{"compound": "wurtzite GaN", "system": "Rh_Ga", "method": "HSE06", "zero-phonon transition energy for electron capture by the q = +1 defect [eV]": 1.76, "lattice reorganization energy λ (e⁻ capture, initial q = +1) [eV]": 0.61, "average phonon energy for electron capture in charge state +1 [meV]": 79, "lower bound to the Huang-Rhys S factor for electron capture at a centre in charge state +1": 7.7, "classical NMP barrier (e⁻ capture, initial charge state +1) [eV]": 0.55, "luminescence peak if a centre of charge +1 captures an electron radiatively [eV]": 1.15}
{"compound": "GaInZnO4", "space_group": "No. 160", "system": "Ag_In", "method": "DD-RSH-CAM", "zero-phonon line energy E_ZPL for capture of a hole by the defect with charge -1 [eV]": 2.63, "dFC (hole capture, initial charge state -1) [eV]": 0.91, "⟨ħω⟩ (h⁺ capture, initial q = -1) [meV]": 43, "Huang–Rhys factor S (lower bound, hole capture, q = -1)": 21.1, "classical barrier for nonradiative hole capture in charge state -1 [eV]": 0.81, "free-to-bound emission peak (radiative hole capture, initial q = -1) [eV]": 1.72}
{"compound": "α-As2Se3", "system": "B_i", "method": "r2SCAN+rVV10 with HSE06 band edges", "remark": "a lower state may be missing", "zero-phonon line energy E_ZPL for capture of a hole by the defect with charge 0 [eV]": 1.00, "dFC (hole capture, initial charge state 0) [eV]": 0.40, "⟨ħω⟩ (h⁺ capture, initial q = 0) [meV]": 13, "Huang–Rhys factor S (lower bound, hole capture, q = 0)": 30.5, "classical barrier for nonradiative hole capture in charge state 0 [eV]": 0.22, "full width at half maximum of the emission band at 300 K for hole capture at charge 0 [eV]": 0.34}
{"compound": "B-Ta2O5", "space_group": "No. 15", "system": "Na_i", "method": "r2SCAN with HSE06 band edges", "remark": "a lower state may be missing", "zero-phonon line energy E_ZPL for capture of a hole by the defect with charge 0 [eV]": 4.53, "dFC (hole capture, initial charge state 0) [eV]": 1.23, "⟨ħω⟩ (h⁺ capture, initial q = 0) [meV]": 100, "Huang–Rhys factor S (lower bound, hole capture, q = 0)": 12.3, "classical barrier for nonradiative hole capture in charge state 0 [eV]": 2.21, "full width at half maximum of the emission band at 300 K for hole capture at charge 0 [eV]": 0.84}
{"compound": "diamond (C)", "system": "N_i", "method": "r2SCAN with HSE06 band edges", "remark": "a lower state may be missing", "zero-phonon line energy E_ZPL for capture of a hole by the defect with charge -1 [eV]": 4.04, "dFC (hole capture, initial charge state -1) [eV]": 0.05, "full width at half maximum of the emission band at 300 K for hole capture at charge -1 [eV]": 0.12}
{"compound": "ordered Ge0.25Si0.75", "space_group": "No. 115", "system": "Ta_Ge, ordered alloy", "method": "r2SCAN with HSE06 band edges", "remark": "this method missed its lab check on levels", "zero-phonon line energy E_ZPL for capture of a hole by the defect with charge -1 [eV]": 0.65, "dFC (hole capture, initial charge state -1) [eV]": 0.04, "full width at half maximum of the emission band at 300 K for hole capture at charge -1 [eV]": 0.11}
{"compound": "ordered Hf0.5Zr0.5O2", "space_group": "No. 65", "system": "Cr_i", "method": "r2SCAN with HSE06 band edges", "remark": "a lower state may be missing", "zero-phonon line energy E_ZPL for capture of a hole by the defect with charge +2 [eV]": 3.50, "dFC (hole capture, initial charge state +2) [eV]": 0.98, "⟨ħω⟩ (h⁺ capture, initial q = +2) [meV]": 62, "Huang–Rhys factor S (lower bound, hole capture, q = +2)": 15.7, "classical barrier for nonradiative hole capture in charge state +2 [eV]": 1.62, "full width at half maximum of the emission band at 300 K for hole capture at charge +2 [eV]": 0.64}
{"compound": "4H-SiC", "space_group": "P63mc", "system": "Ge on C's site, on the 2b site with 4 Si neighbours at a mean 1.88 Å", "method": "HSE06", "zero-phonon transition energy for electron capture by the q = +1 defect [eV]": 2.74, "lattice reorganization energy λ (e⁻ capture, initial q = +1) [eV]": 0.32, "average phonon energy for electron capture in charge state +1 [meV]": 86, "lower bound to the Huang-Rhys S factor for electron capture at a centre in charge state +1": 3.8, "classical NMP barrier (e⁻ capture, initial charge state +1) [eV]": 4.51, "luminescence peak if a centre of charge +1 captures an electron radiatively [eV]": 2.42}
{"compound": "ordered InAs0.25P0.75", "space_group": "No. 215", "system": "Ti_i, ordered alloy", "method": "DD-RSH-CAM", "remark": "a lower state may be missing; this method missed its lab check on levels", "zero-phonon transition energy for electron capture by the q = +3 defect [eV]": 0.80, "lattice reorganization energy λ (e⁻ capture, initial q = +3) [eV]": 0.17, "average phonon energy for electron capture in charge state +3 [meV]": 33, "lower bound to the Huang-Rhys S factor for electron capture at a centre in charge state +3": 5.1, "classical NMP barrier (e⁻ capture, initial charge state +3) [eV]": 0.58, "luminescence peak if a centre of charge +3 captures an electron radiatively [eV]": 0.63}
{"compound": "zincblende GaP", "space_group": "No. 216", "system": "Fe_i", "method": "r2SCAN with HSE06 band edges", "remark": "a lower state may be missing", "zero-phonon line energy E_ZPL for capture of a hole by the defect with charge 0 [eV]": 1.37, "dFC (hole capture, initial charge state 0) [eV]": 0.45, "full width at half maximum of the emission band at 300 K for hole capture at charge 0 [eV]": 0.36}
{"compound": "zinc-blende ZnSe", "space_group": "F-43m", "system": "Fe on Zn's site", "method": "r2SCAN with HSE06 band edges", "remark": "this method missed its lab check on levels", "zero-phonon transition energy for electron capture by the q = +1 defect [eV]": 1.66, "lattice reorganization energy λ (e⁻ capture, initial q = +1) [eV]": 0.22, "average phonon energy for electron capture in charge state +1 [meV]": 24, "lower bound to the Huang-Rhys S factor for electron capture at a centre in charge state +1": 9.1, "classical NMP barrier (e⁻ capture, initial charge state +1) [eV]": 2.38, "full width at half maximum of the emission band at 300 K for electron capture at charge +1 [eV]": 0.26}
{"compound": "zincblende CdS", "space_group": "No. 216", "system": "Cr_Cd", "method": "r2SCAN with HSE06 band edges", "remark": "this method missed its lab check on levels", "zero-phonon line energy E_ZPL for capture of a hole by the defect with charge 0 [eV]": 1.22, "dFC (hole capture, initial charge state 0) [eV]": 0.40, "⟨ħω⟩ (h⁺ capture, initial q = 0) [meV]": 28, "Huang–Rhys factor S (lower bound, hole capture, q = 0)": 14.2, "classical barrier for nonradiative hole capture in charge state 0 [eV]": 0.41, "full width at half maximum of the emission band at 300 K for hole capture at charge 0 [eV]": 0.36}
{"compound": "zincblende AlSb", "system": "W_i", "method": "HSE06", "remark": "a lower state may be missing; this method missed its lab check on levels", "zero-phonon transition energy for electron capture by the q = +1 defect [eV]": 1.16, "lattice reorganization energy λ (e⁻ capture, initial q = +1) [eV]": 0.14, "average phonon energy for electron capture in charge state +1 [meV]": 31, "lower bound to the Huang-Rhys S factor for electron capture at a centre in charge state +1": 4.5, "classical NMP barrier (e⁻ capture, initial charge state +1) [eV]": 1.85, "luminescence peak if a centre of charge +1 captures an electron radiatively [eV]": 1.02}
{"compound": "α-quartz SiO2", "space_group": "No. 154", "system": "Pd_i", "method": "r2SCAN with HSE06 band edges", "remark": "a lower state may be missing", "zero-phonon line energy E_ZPL for capture of a hole by the defect with charge 0 [eV]": 4.25, "dFC (hole capture, initial charge state 0) [eV]": 1.63, "⟨ħω⟩ (h⁺ capture, initial q = 0) [meV]": 60, "Huang–Rhys factor S (lower bound, hole capture, q = 0)": 27.1, "classical barrier for nonradiative hole capture in charge state 0 [eV]": 1.06, "full width at half maximum of the emission band at 300 K for hole capture at charge 0 [eV]": 0.81}
{"compound": "orthorhombic Ta3N5", "system": "Mg_Ta, 8f site, 6-fold N coordination, ⟨d⟩ = 2.09 Å", "method": "DD-RSH-CAM", "zero-phonon line energy E_ZPL for capture of a hole by the defect with charge 0 [eV]": 1.18, "dFC (hole capture, initial charge state 0) [eV]": 0.86, "⟨ħω⟩ (h⁺ capture, initial q = 0) [meV]": 98, "classical barrier for nonradiative hole capture in charge state 0 [eV]": 0.03}
{"compound": "wurtzite AlN", "system": "Fe_i", "method": "DD-RSH-CAM", "remark": "a lower state may be missing; this method missed its lab check on levels", "zero-phonon transition energy for electron capture by the q = +2 defect [eV]": 3.24, "lattice reorganization energy λ (e⁻ capture, initial q = +2) [eV]": 0.79, "average phonon energy for electron capture in charge state +2 [meV]": 89, "lower bound to the Huang-Rhys S factor for electron capture at a centre in charge state +2": 8.8, "classical NMP barrier (e⁻ capture, initial charge state +2) [eV]": 1.90, "luminescence peak if a centre of charge +2 captures an electron radiatively [eV]": 2.45}